DFT results

We ran r2SCAN+rVV10 with HSE06 band edges on InGaP2(100) (P-4m2) [zincblende (110)] grown on InGaAs2(112) (P-4m2) [zincblende (110)], coincidence cell 3 (remark: not checked against measurements) and found that its valence offset (film less substrate) is -0.51 eV and its conduction offset (film less substrate) is 0.71 eV.
We ran r2SCAN+rVV10 on the potassium(110)/tantalum hemicarbide (01−11) (anti-CdI2 structure) interface and found that its work of separation is 0.94 J/m², its work of adhesion (at most twice the metal's surface energy) is 0.26 J/m², its contact angle is 0 degrees and its spacing is 2.95 Å.
When zinc sulfide (10-10) (P63mc) [4H polytype] grown on krypton difluoride (101) (I4/mmm) is calculated with r2SCAN+rVV10 with HSE06 band edges, the valence offset (film less substrate) is 2.54 eV and the conduction offset (film less substrate) is 1.33 eV.
When the a-SiO1.71N0.19/gallium antimonide interface is calculated with dielectric-dependent PBE0 (remark: a learned potential made the glass; this method failed its lab check), the calculated insulator gap is 8.546 eV.